* MnZnTe2 (space group R3m, no. 160), neutral tellurium-on-manganese antisite, 28-atom cell, chemical potentials of the pure elements: MACE-MPA-0 (machine-learned potential) (remark: not the ground state) formation enthalpy 1.07 eV
* MnCoAs (space group Pmm2, no. 25), (100) surface, 5.3 Å thick film: DFT (PBEsol) average nearest-neighbor distance 2.350 angstrom, geometric slab thickness excluding atomic radii 3.991 angstrom, minimum nearest-neighbour distance 2.281 angstrom
* Zr3TiCo4Sb4 (space group P-43m, no. 215): LAK (remark: doubtful: it includes the strain energy of another functional's geometry) ΔHf -0.55 eV atom⁻¹
* BaSrO2 (space group C2/m), neutral Sr-on-Ba antisite, under -3.6% of biaxial strain in the (11-20) plane ({110} on the underlying cubic axes), 36-atom cell, from the pure elements: DFT (PBEsol) formation enthalpy -0.51 eV
* In3GaSb4 (space group P-43m, no. 215): PW91 theoretical E_LUMO − E_HOMO 0.000 eV
* FeGa3 (space group P4_2/mnm, no. 136), (001) surface, 6.6 Å thick film: DFT (PBEsol) (remark: doubtful) work function φ 4.37 eV
* ZrSiO4 (space group I4_1/amd, no. 141), (110) surface, 9.4 Å thick film: MACE-MPA-0 (machine-learned potential) E_surf 1.11 J m⁻²
* Sc2PtZn (space group Fm-3m), (110) surface, 9.3 Å film: DFT-LDA (remark: doubtful: it includes the strain energy of another functional's geometry) E_surf 1.45 J m⁻²